[r²SCAN] Ti2HfSn (No. 63), in the Ti2TaSn lattice: resistivity ρ at 300 K = 41.2 μΩ-cm
[r²SCAN] TaIrCu (No. 44) (remark: without LO-TO splitting): highest Γ-point phonon frequency = 225 cm⁻¹
[r2SCAN+D4] SrO3 (No. 41): minimum optical phonon frequency ω_min at the Γ point (imaginary modes negative) = 63.38 cm⁻¹, average high-frequency dielectric constant = 2.869, static refractive index n(0) averaged over directions = 1.694
[PBEsol0] ZnIn2ZrN4 (No. 82) (remark: without LO-TO splitting): highest Γ-point phonon frequency = 712 cm⁻¹
[r²SCAN] ordered Zr0.25Ti0.75B (No. 25): N(E) within ~0.2 eV of E_F = 0.625 states/eV per atom
[mBJ] BaRhPO6 (P312) (remark: doubtful): directional harmonic mean hole mass ⟨1/m_h*⟩⁻¹ = 1.876 m_e
[GGA-PBEsol] CaZnOS (No. 186) (remark: without LO-TO splitting): highest Γ-point phonon frequency = 604 cm⁻¹
[rVV10] SnSb4Te7 (No. 164): bulk modulus = 37 GPa
[r²SCAN] W2RuNi (No. 25), +1% [001] uniaxial strain: lattice parameter along the a axis = 2.743 angstrom, lattice parameter b = 4.325 angstrom, unit cell dimension c = 4.727 angstrom, theoretical density = 15.62 g/cm^3, avg. NN distance r_NN = 2.655 angstrom, minimum first-shell distance around W = 2.642 angstrom
[GGA-PBEsol] chalcopyrite-type CuPN2, +1.6% [001] uniaxial strain (remark: without LO-TO splitting): highest Γ-point phonon frequency = 969 cm⁻¹
[GGA-PBEsol] KLi2Sb (Pmmn) (remark: doubtful): average high-frequency dielectric constant = 6.818, κ_l,avg (300 K) = 1.958 W/(m·K), lattice thermal conductivity (κ_xx + κ_yy + κ_zz)/3 at room temperature with one isotope per element = 1.979 W/(m·K), static refractive index n(0) averaged over directions = 2.611
[PBEsol+SOC] FePt3 (No. 139): N(E) within ~0.2 eV of E_F = 1.036 states/eV per atom, largest local magnetic moment (spin contribution) = 3.102 μB, largest single-atom μ_orb (magnitude) = 0.097 μB [experiment: FePt3 (Pm-3m): ordered moment 3.3 μB (for Fe)]
[HSE] InB3P3As (No. 156): N(E) within ~0.2 eV of E_F = 0.147 states/eV per atom
[HSE06+D3(BJ)] SbAsS2F2 (No. 31): calculated minimum direct band gap = 2.140 eV, directional harmonic mean hole mass ⟨1/m_h*⟩⁻¹ = 0.969 m_e
[TM] MnN (No. 139): net magnetic moment μ = 0.00 μB per atom
[rev-vdW-DF2] ZrTaWMo (No. 6): N(E) within ~0.2 eV of E_F = 1.020 states/eV per atom, mean carrier speed at the Fermi energy = 4.300 10⁵ m/s
[r²SCAN] CaPdAgGa (No. 160): (ρλ)_ab = 8.418 10⁻¹⁶ Ω m², ρ_0 × λ (∥ c) = 20.65 10⁻¹⁶ Ω m²
[DD-PBE0] RbLuTe2 (No. 194): calculated E_gap = 2.21 eV
[PET-OMAD-S (machine-learned potential)] CdLaAg2 (No. 166): polycrystalline shear modulus in the Voigt-Reuss-Hill approximation = 17.34 GPa, Hill Young's modulus E_H = 47.36 GPa, single-crystal elastic constant C11 = 102.0 GPa, single-crystal elastic constant C12 = 55.24 GPa, single-crystal elastic constant C13 = 44.31 GPa, single-crystal elastic constant C33 = 62.06 GPa
[r²SCAN] Cs2CaS2O8 (No. 166): theoretical density = 3.944 g/cm^3, avg. NN distance r_NN = 1.764 angstrom, lattice parameter along the a axis = 5.561 angstrom, mean Ca-site bond distance (CN = 6) = 2.508 angstrom
[r²SCAN] Ca4NSbTe (No. 63): directional harmonic mean hole mass ⟨1/m_h*⟩⁻¹ = 0.311 m_e
[HSE] Tl4AgBr3I2 (No. 12), in the Tl4InBr3I2 lattice: calculated E_gap = 3.14 eV
[PET-MAD-S 1.6 (machine-learned potential)] FrLi3S2 (P-3m1): mean atomic volume = 33.4 A^3/atom
[DFT-LDA] 1T-VS2 (P-3m1), +2.4% uniaxial strain along [11-20] (remark: doubtful): mean atomic volume = 15.7 A^3/atom